Computed values

## monoclinic HfO2(001) hydroxylated to 7.6 bridged OH groups/nm², surface Hf atom (bonded to 6 O, and to F of the adsorbate; 1.0 Å below the adsorbate-free surface's top heavy atom; Hf-O 2.00 to 2.36 Å, Hf-adsorbate F 1.97 Å) beside reacted NF3 (split into NO (with O from the slab, on O) and 3 × F (on Hf)), surface concentration Γ = 0.95 nm⁻²
HSE06 ΔSCF on r²SCAN+rVV10 geometries results
remark: its lab check passed, but had no case like this; other products may be lower; less sure for a transition metal in a compound
core-level Hf 4f7/2 binding-energy shift (relative to the substrate's own line): -0.12 eV